{"formula": "bare W(110)", "case": "N atom (bonded to 2 C and Si, and to W of the surface; one of 3 alike) of intact adsorbed SiH(NMe2)3, coverage 0.88 per nm²", "xc": "r2SCAN ΔSCF on r2SCAN+rVV10 geometries", "remark": "not checked against measurements; at best metastable, as a reacted form is lower", "EB(N 1s) + Φ(adsorbate-free surface) − EB(N 1s, N bonded to 2 C and Si in gas-phase SiH(NMe2)3) [eV]": 0.44, "initial-state part of the N 1s shift (relative to N bonded to 2 C and Si in gaseous SiH(NMe2)3, after adding the adsorbate-free surface's work function) [eV]": 3.04, "final-state (screening) part of the N 1s shift (relative to N bonded to 2 C and Si in gaseous SiH(NMe2)3, after adding the adsorbate-free surface's work function) [eV]": -2.60}
{"formula": "clean (110) surface of copper", "case": "N atom (in H3N2; bonded to 2 H and N, and to Cu of the surface) of the adsorbed product of the step N2H4 → NHNH2* + H* (N2H4 dissociates at a bond to H), adsorbed at a surface density of 0.93 × 10¹⁴ per cm²", "xc": "RPBE ΔSCF on r2SCAN+rVV10 geometries", "remark": "not checked against measurements; the product may have lower forms", "N 1s binding energy shift with respect to N bound to 2 H and another N in gaseous N2H4 (adsorbate-free surface's work function added) [eV]": -1.37}
{"formula": "wurtzite GaN", "sg": "P63mc, hexagonal", "case": "nearest-neighbor Al(Ga)–Be(Ga) pair, charge -1, atom: N with 1 Be at 1.85 Å, 1 Al at 1.88 Å and 2 Ga at 1.93 Å, 1.9 Å from the defect", "xc": "r2SCAN ΔSCF", "remark": "such values missed their lab check", "N 1s BE shift vs. pristine crystal [eV]": -0.94, "initial-state N 1s binding-energy shift with respect to the pristine crystal [eV]": -1.12, "final-state contribution to the N 1s core-level shift relative to the perfect crystal [eV]": 0.18}
{"formula": "wurtzite AlN", "sg": "P63mc", "case": "Ga on Al's site next to Mg on Al's site, charge -1, atom: N with 2 Al at 1.83 Å, 1 Ga at 1.91 Å and 1 Mg at 2.01 Å, 1.9 Å from the defect", "xc": "HSE06 ΔSCF on r2SCAN geometries", "remark": "such values missed their lab check", "N 1s BE shift vs. pristine crystal [eV]": -1.10}